Relaxed structures from a DFT study of gaseous LaH(NEtMe)2; name: bis(ethylmethylamido)hydridolanthanum

They can include metastable forms and fragments. An ion may have rearranged or come apart. Learned potentials proposed many of the starting structures.

The neutral form of LaH(NEtMe)2 (6 C, 17 H, 1 La and 2 N atoms, singlet), relaxed in ωB97X-D3(BJ):
26
pbc="F F F"
La 0.435 -0.99 0.642
H 1.869 -2.186 1.788
C 3.579 1.384 -0.467
C 2.731 0.202 -0.946
N 1.294 0.42 -0.932
C 0.846 1.377 -1.919
H 3.453 2.26 -1.123
H 4.65 1.125 -0.456
H 3.286 1.683 0.553
H 3.077 -0.106 -1.956
H 2.97 -0.667 -0.286
H 1.171 1.101 -2.944
H -0.255 1.429 -1.927
H 1.214 2.405 -1.732
C -2.621 0.453 -0.385
C -2.963 -0.506 0.75
N -1.768 -1.152 1.236
C -2.01 -2.083 2.316
H -3.514 0.962 -0.778
H -1.918 1.234 -0.044
H -2.15 -0.086 -1.227
H -3.475 0.055 1.561
H -3.704 -1.251 0.389
H -2.455 -1.601 3.212
H -2.685 -2.915 2.028
H -1.057 -2.548 2.648

The cation of LaH(NEtMe)2 (6 C, 17 H, 1 La and 2 N atoms, charge +1, doublet), relaxed in ωB97X-D3(BJ):
26
pbc="F F F"
La -0.082 -1.643 -1.376
H 0.831 -3.177 -0.267
C 2.171 0.843 0.73
C 2.158 -0.037 -0.519
N 1.068 0.226 -1.448
C 1.084 1.523 -2.091
H 2.361 1.896 0.475
H 2.962 0.523 1.426
H 1.203 0.79 1.255
H 3.137 0.019 -1.033
H 2.091 -1.106 -0.181
H 2.037 1.703 -2.623
H 0.273 1.586 -2.837
H 0.939 2.352 -1.376
C -2.625 0.205 -0.713
C -2.263 -0.064 0.743
N -1.173 -1.002 0.834
C -0.781 -1.388 2.161
H -3.481 0.889 -0.797
H -1.785 0.686 -1.246
H -2.931 -0.726 -1.229
H -1.969 0.874 1.254
H -3.13 -0.455 1.31
H -0.74 -0.519 2.841
H -1.54 -2.085 2.568
H 0.184 -1.913 2.138

The anion of LaH(NEtMe)2 (6 C, 17 H, 1 La and 2 N atoms, charge -1, doublet), relaxed in ωB97X-D3(BJ):
26
pbc="F F F"
La 0.112 -1.868 -0.089
H 1.687 -2.638 1.299
C 3.384 0.519 -1.1
C 1.969 0.508 -0.505
N 0.951 -0.093 -1.33
C 0.578 0.693 -2.473
H 3.708 -0.511 -1.325
H 4.112 0.968 -0.401
H 3.416 1.097 -2.038
H 2.029 -0.05 0.461
H 1.696 1.552 -0.217
H 1.38 0.793 -3.238
H -0.284 0.23 -2.985
H 0.276 1.731 -2.196
C -2.14 1.077 0.056
C -2.368 0.216 1.295
N -1.536 -0.956 1.278
C -1.741 -1.791 2.435
H -2.775 1.98 0.069
H -1.086 1.388 -0.013
H -2.375 0.509 -0.86
H -2.177 0.835 2.204
H -3.448 -0.058 1.352
H -1.509 -1.276 3.396
H -2.783 -2.176 2.52
H -1.077 -2.68 2.403

The neutral form of La(NEtMe)2 (6 C, 16 H, 1 La and 2 N atoms, doublet), relaxed in ωB97X-D3(BJ):
25
pbc="F F F"
La 1.109 -0.636 -1.341
C 0.16 -0.721 2.984
C -0.266 -1.505 1.74
N 0.737 -1.557 0.692
C 1.842 -2.445 0.996
H 1.052 -1.162 3.458
H 0.402 0.321 2.717
H -0.644 -0.706 3.738
H -1.178 -1.043 1.327
H -0.557 -2.534 2.041
H 1.517 -3.492 1.164
H 2.439 -2.138 1.877
H 2.564 -2.481 0.149
C -1.7 1.391 -0.229
C -1.186 1.946 -1.551
N -0.086 1.154 -2.049
C 0.426 1.631 -3.315
H -2.072 0.36 -0.357
H -2.526 1.997 0.173
H -0.898 1.373 0.53
H -0.877 3.004 -1.41
H -2.019 1.973 -2.285
H -0.325 1.593 -4.13
H 0.806 2.672 -3.266
H 1.282 1.006 -3.654

The cation of La(NEtMe)2 (6 C, 16 H, 1 La and 2 N atoms, charge +1, singlet), relaxed in ωB97X-D3(BJ):
25
pbc="F F F"
La -0.635 0.166 0.335
C -2.996 -0.219 -1.607
C -1.819 -0.69 -2.463
N -0.556 -0.599 -1.74
C 0.579 -1.039 -2.535
H -2.902 0.845 -1.308
H -3.141 -0.847 -0.704
H -3.942 -0.284 -2.162
H -1.783 -0.078 -3.385
H -2.008 -1.73 -2.787
H 1.514 -0.955 -1.956
H 0.7 -0.43 -3.449
H 0.476 -2.095 -2.845
C -0.108 1.157 3.201
C 1.312 0.852 2.72
N 1.322 0.352 1.351
C 2.662 0.056 0.871
H -0.753 0.255 3.213
H -0.595 1.954 2.604
H -0.106 1.527 4.236
H 1.921 1.772 2.804
H 1.768 0.113 3.407
H 3.307 0.954 0.878
H 3.156 -0.717 1.487
H 2.629 -0.318 -0.166

The anion of La(NEtMe)2 (6 C, 16 H, 1 La and 2 N atoms, charge -1, singlet), relaxed in ωB97X-D3(BJ):
25
pbc="F F F"
La 1.742 -0.025 -1.179
C -1.865 0.613 -1
C -1.641 -0.852 -1.367
N -0.249 -1.143 -1.579
C -0.034 -2.487 -2.05
H -1.529 1.271 -1.82
H -1.289 0.889 -0.102
H -2.931 0.819 -0.805
H -2.24 -1.087 -2.278
H -2.072 -1.497 -0.563
H 1.049 -2.694 -2.18
H -0.511 -2.686 -3.037
H -0.41 -3.264 -1.346
C 0.246 -0.595 2.125
C 0.684 0.864 2.026
N 1.393 1.125 0.802
C 1.917 2.466 0.743
H 1.124 -1.262 2.122
H -0.385 -0.879 1.267
H -0.325 -0.78 3.051
H -0.215 1.521 2.122
H 1.315 1.109 2.912
H 1.13 3.25 0.828
H 2.671 2.676 1.535
H 2.424 2.649 -0.228

The neutral form of LaH(NEtMe) (3 C, 9 H, 1 La and 1 N atoms, doublet), relaxed in ωB97X-D3(BJ):
14
pbc="F F F"
La -2.269 0.533 0.405
H -3.713 -0.905 1.056
C 0.579 1.824 -0.531
C 0.934 0.358 -0.293
N -0.236 -0.371 0.136
C -0.005 -1.777 0.387
H 0.202 2.3 0.395
H -0.19 1.928 -1.32
H 1.449 2.412 -0.858
H 1.356 -0.071 -1.226
H 1.744 0.298 0.463
H 0.349 -2.317 -0.515
H -0.943 -2.268 0.711
H 0.742 -1.945 1.189

The cation of LaH(NEtMe) (3 C, 9 H, 1 La and 1 N atoms, charge +1, singlet), relaxed in ωB97X-D3(BJ):
14
pbc="F F F"
La -2.102 0.223 0.822
H -2.837 0.541 -1.079
C 0.07 1.748 -0.138
C 0.717 0.356 -0.183
N -0.181 -0.663 0.352
C 0.371 -2.007 0.364
H -0.144 2.088 0.901
H -0.838 1.822 -0.779
H 0.75 2.511 -0.54
H 0.988 0.129 -1.229
H 1.657 0.386 0.399
H 0.642 -2.341 -0.652
H -0.367 -2.723 0.764
H 1.273 -2.069 0.999

The anion of LaH(NEtMe) (3 C, 9 H, 1 La and 1 N atoms, charge -1, singlet), relaxed in ωB97X-D3(BJ):
14
pbc="F F F"
La -2.319 -0.848 -0.676
H -3.572 0.916 -0.313
C -0.074 1.694 0.529
C 0.752 0.437 0.27
N -0.073 -0.637 -0.218
C 0.677 -1.842 -0.474
H 0.553 2.521 0.904
H -0.572 2.035 -0.394
H -0.863 1.5 1.276
H 1.564 0.68 -0.455
H 1.275 0.146 1.211
H 1.468 -1.707 -1.245
H 1.172 -2.247 0.436
H 0.013 -2.648 -0.85
